Simulation summary

## bare (110) face of tungsten, (cyclopentadienyl)tris(dimethylamido)hafnium adsorbed on a full inhibitor layer of octylphosphonic acid (bound by OctPO3H2 → PC8H18O3* + ½ H2; 5.4 per nm²), less one molecule per cell,, 1.48 nm² cell
r2SCAN+rVV10 results
remark: the reference layer relaxed to a lower form
nearest-neighbor distance from the molecule's Hf to inhibitor H: 3.33 Å
vertical distance of the precursor's Hf above the undisturbed layer's highest heavy atom: 2.9 Å
net QTAIM (Bader) charge of the adsorbed species: 0.02 e

## bare (111) face of copper, (cyclopentadienyl)tris(dimethylamido)hafnium adsorbed on a full inhibitor layer of HCOOH (bound by HCOOH → CHO2* + ½ H2; 6.7 per nm²), 1.48 nm² cell
r2SCAN+rVV10 results
nearest-neighbor distance from the molecule's Hf to inhibitor H: 3.07 Å
vertical distance of the precursor's Hf above the undisturbed layer's highest heavy atom: 3.8 Å
net QTAIM (Bader) charge of the adsorbed species: 0.04 e

## bare Co(0001), tetrakis(dimethylamido)hafnium adsorbed on a full inhibitor layer of ethanol (bound by EtOH → C2H5O* + ½ H2; 5.4 per nm²), less one molecule per cell,, 1.47 nm² cell
r2SCAN+rVV10 results
remark: the reference layer relaxed to a lower form
nearest-neighbor distance from the molecule's Hf to inhibitor H: 3.05 Å
vertical distance of the precursor's Hf above the undisturbed layer's highest heavy atom: 3.6 Å
net QTAIM (Bader) charge of the adsorbed species: 0.02 e

## bare (0001) face of ruthenium, HfCl4 adsorbed on a full inhibitor layer of butanethiol (bound by BuSH → C4H9S* + ½ H2; 5.7 per nm²), 1.57 nm² cell
r2SCAN+rVV10 results
nearest-neighbor distance from the molecule's Hf to inhibitor H: 2.71 Å
vertical distance of the precursor's Hf above the undisturbed layer's highest heavy atom: 2.8 Å
net QTAIM (Bader) charge of the adsorbed species: -0.03 e

## dimerized Si(100)-(2×1) surface saturated with one H atom per dimer atom, tetrakis(dimethylamido)hafnium adsorbed on a full inhibitor layer of butylphosphonic acid (bound by BuPO3H2 + H* → PC4H10O3* + H2; 5.1 per nm²), 1.18 nm² cell
r2SCAN+rVV10 results
nearest-neighbor distance from the molecule's Hf to inhibitor H: 3.11 Å
vertical distance of the precursor's Hf above the undisturbed layer's highest heavy atom: 2.7 Å

## amorphous HfO2 with 6.7 OH per nm², tetrakis(dimethylamido)hafnium adsorbed on a full inhibitor layer of butylphosphonic acid (bound by BuPO3H2 + OH* → PC4H10O3* + H2O; 3.3 per nm²), 1.19 nm² cell
r2SCAN+rVV10 results
remark: one patch of a glass that a learned potential made
nearest-neighbor distance from the molecule's Hf to inhibitor H: 3.25 Å
vertical distance of the precursor's Hf above the undisturbed layer's highest heavy atom: 2.3 Å
net QTAIM (Bader) charge of the adsorbed species: 0.03 e

## β-Si3N4(0001) with 6.0 OH and 6.0 NH per nm², tetrakis(dimethylamido)hafnium adsorbed on a full inhibitor layer of (dimethylamino)trimethylsilane (bound by SiMe3(NMe2) + H* → SiC3H9* + C2H7N; 2.0 per nm²), 1.50 nm² cell
r2SCAN+rVV10 results
remark: the slab has a lower form
nearest-neighbor distance from the molecule's Hf to inhibitor H: 3.25 Å
vertical distance of the precursor's Hf above the undisturbed layer's highest heavy atom: 4.1 Å
net QTAIM (Bader) charge of the adsorbed species: 0.01 e